Computed values

LDA run on TaWS4 (P-6m2), -1% biaxial strain in the (0001) plane finished: density of states within about 0.2 eV of the Fermi level = 0.388 states/eV per atom
PBE run on Bi2InAg (Immm, #71), +1% biaxial strain in the (001) plane finished: density of states within about 0.2 eV of the Fermi level = 0.507 states/eV per atom, mean Fermi velocity = 8.283 10⁵ m/s, mean in-plane stress, positive in tension = 0.444 GPa